Cd2MgSeTe2 (P3m1) was studied in GW (G0W0@PBE), where its calculated bandgap equals 1.08 eV.
Within revTPSS, Hg5STe4 (I4/mmm) (on the lattice of Pb5STe4) is found to have a DOS within ~0.2 eV of EF of 0.688 states/eV per atom.